Simulation summary

Compound  Space group  Case  Theory  Volume [Å³ per atom]
AlGa4CuTe8  P-42m, tetragonal  [001] axis strained uniaxially by -3%  DFT (PBEsol)  29